Simulation summary

A neutral B interstitial in La3W2N6 in I4/mmm (33-atom cell, from the pure elements) was studied in r²SCAN, where its formation enthalpy equals 1.15 eV.

A Va_P⁰ center (site 3 of 4) in CdAl₄P₄Se in R3m, #160 (vs. pure elements, 40 atoms/cell) was studied in r2SCAN+D3(BJ)-ATM, where its formation enthalpy equals 4.64 eV.

Within r2SCAN+SOC, a Va_Ge⁰ center (site 8 of 8) in Sn₃SiGe₄ in Cm, #8 (vs. pure elements, 48 atoms/cell) (remark: doubtful: it includes the strain energy of another functional's geometry) is found to have a formation enthalpy of 2.02 eV.

A Va_Mo⁰ center (site 1 of 2) in BaMo₆Te₆ in P-6, #174 (vs. pure elements, 26 atoms/cell) was studied in r²SCAN, where its formation enthalpy equals 2.36 eV.

A Pt_Mg⁰ center in Mg₃Y₃PtCuZn in P3, #143 (vs. pure elements, 27 atoms/cell) was studied in HSE (remark: doubtful: it includes the strain energy of another functional's geometry), where its formation enthalpy equals -1.54 eV.

A Va_Sc⁰ center (site 3 of 5) in Sc₇AlN₈ in P2/m, #10 (vs. pure elements, 32 atoms/cell) was studied in SevenNet-0 (machine-learned potential), where its formation enthalpy equals 8.46 eV.

Within PET-OMat-S (machine-learned potential), neutral antisite vanadium on the Cr sublattice in V₅Cr in Cmmm, #65 (24-atom host supercell, Cr-rich regime) is found to have a formation enthalpy of 0.18 eV.

An Oᵢ⁰ center in CaAu₂ in Imma, #74 (24-atom host supercell, Ca-rich regime) was studied in r²SCAN, where its formation enthalpy equals -2.41 eV.